{"formula": "monoclinic CrLiBr4", "sg": "P2/m", "case": "two-dimensional (2D) nanosheet, 3L", "xc": "r2SCAN+rVV10", "reciprocal of the direction-averaged inverse hole effective mass [m_0]": 0.871, "largest local magnetic moment (spin contribution) [μB]": 2.963}
{"formula": "monoclinic SnGeSb4Te8", "sg": "C2/m", "case": "two-dimensional (2D) nanosheet, 2L", "xc": "r²SCAN", "conduction band minimum below the vacuum level [eV]": 4.21}
{"formula": "monoclinic Ni2Co7Hf3", "sg": "C2/m", "xc": "vdW-DF-cx", "near-Fermi-level density of states (DOS, window half-width ≈ 0.4 eV) [states/eV per atom]": 1.227, "spin polarisation near the Fermi level [%]": -27.40, "largest local magnetic moment (spin contribution) [μB]": 0.902}
{"formula": "Cd5Hg3Se6Te2", "sg": "P1", "case": "As substituting for Te (next to 2 Cd and 2 Hg), 1 in 4", "xc": "LDA", "remark": "doubtful: it includes the strain energy of another functional's geometry", "substitution energy E_sub [eV]": 1.13}
{"formula": "tetragonal CuScMg2", "sg": "I4/mmm", "case": "(1 0 0)-oriented surface, film thickness 8.9 Å", "xc": "PBEsol", "vacuum work function [eV]": 3.50}
{"formula": "tetragonal Hg4CdS2Se3", "sg": "I-4m2", "case": "(1 0 0)-oriented surface, film thickness 8.5 Å", "xc": "LDA", "IP [eV]": 5.67}
{"formula": "monoclinic RbSnCl3 (rubidium tin trichloride)", "sg": "P2_1/m", "xc": "r²SCAN", "computed E_gap [eV]": 3.36}
{"formula": "triclinic Tl4SSe", "sg": "P-1", "xc": "PET-MAD-S 1.6 (machine-learned potential)", "V/N [A^3/atom]": 32.0}
{"formula": "hexagonal Fe3Mn", "sg": "P6_3/mmc", "case": "ruthenium on the iron site (RuFe), substituted fraction x = 1/18", "xc": "PBEsol", "remark": "doubtful", "near-Fermi-level density of states (DOS, window half-width ≈ 0.4 eV) [states/eV per atom]": 1.057, "spin polarisation near the Fermi level [%]": -10.15, "net spin magnetisation per cell [μB]": 2.574, "largest local magnetic moment (spin contribution) [μB]": 1.178}
{"formula": "cubic InCu4Au", "sg": "F-43m", "xc": "WC", "near-Fermi-level density of states (DOS, window half-width ≈ 0.4 eV) [states/eV per atom]": 0.330}
{"formula": "tetragonal PdCo3Fe4", "sg": "I4_1/amd", "case": "(1 1 0)-oriented surface, film thickness 10.2 Å", "xc": "EAM (force field)", "E_surf [J/m2]": 1.70}
{"formula": "Ag3Al", "sg": "C2/m", "case": "(100) surface, 10.0 Å film", "xc": "r²SCAN", "vacuum work function [eV]": 4.23}
{"formula": "monoclinic Co4NbTi", "sg": "C2/m", "case": "neutral nitrogen at an interstitial site (N_i), periodic cell with 36 atoms", "xc": "SOGGA", "near-Fermi-level density of states (DOS, window half-width ≈ 0.4 eV) [states/eV per atom]": 1.235}
{"formula": "La2RhSn4", "sg": "Amm2", "xc": "PET-OMat-S (machine-learned potential)", "enthalpy of formation [eV per atom]": -0.73}
{"formula": "Ta11Nb", "sg": "Cmmm", "case": "(010) surface, 20.9 Å film", "xc": "optPBE-vdW", "near-Fermi-level density of states (DOS, window half-width ≈ 0.2 eV) [states/eV per atom]": 1.345}
{"formula": "trigonal Al2LaBaGe2", "sg": "P-3m1", "case": "(11-20)-oriented surface, film thickness 4.3 Å", "xc": "HSE06", "vacuum work function [eV]": 3.54}
{"formula": "Sc3Pd2Zn7", "sg": "C2/m", "case": "neutral Sc vacancy (15-fold site), 36-atom cell, from the pure elements", "xc": "r2SCAN+SOC", "remark": "doubtful: it includes the strain energy of another functional's geometry", "formation energy [eV]": 1.64}
{"formula": "MoAg2Br6", "case": "neutral molybdenum-on-silver antisite defect (MoAg) in a sheet, periodic cell with 36 atoms", "xc": "HSE06", "near-Fermi-level density of states (DOS, window half-width ≈ 0.4 eV) [states/eV per atom]": 0.249, "spin polarisation near the Fermi level [%]": 82.29, "net spin magnetisation per cell [μB]": 13, "largest local magnetic moment (spin contribution) [μB]": 2.472}
{"formula": "tetragonal GaZnAu2La", "sg": "I-4m2", "xc": "r²SCAN", "enthalpy of formation [eV per atom]": -0.67}
{"formula": "AcGaF6", "sg": "R-3m", "xc": "PBEsol", "remark": "doubtful", "reciprocal of the direction-averaged inverse hole effective mass [m_0]": 2.609}
{"formula": "Hf3Zr2S9Te", "case": "sheet", "xc": "PBEsol", "lattice parameter a [Å]": 3.610, "unit cell dimension b [Å]": 15.87, "separation of the outermost nuclei along the surface normal [Å]": 3.501}
{"formula": "cubic Sn3La4", "sg": "I-43d", "case": "neutral lanthanum monovacancy (VLa), periodic cell with 28 atoms", "xc": "r²SCAN", "average outward displacement of the defect's nearest neighbors [Å]": -0.033, "maximum change in position of a host atom [Å]": 0.423}
{"formula": "orthorhombic BiAg3Au4", "sg": "Pmma", "case": "neutral silver monovacancy (VAg) (site 3 of 3), periodic cell with 32 atoms", "xc": "AM05", "remark": "doubtful", "near-Fermi-level density of states (DOS, window half-width ≈ 0.4 eV) [states/eV per atom]": 0.279}
{"formula": "SrS3", "sg": "P-421m", "case": "(100) surface, 10.0 Å film", "xc": "mBEEF", "remark": "doubtful: it includes the strain energy of another functional's geometry", "E_surf [J/m2]": 0.33}